hexagonal close-packed osmium, substitutional iridium, 1 out of 36 / GGA-PBE / density of states within about 0.4 eV of the Fermi level 0.607 states/eV per atom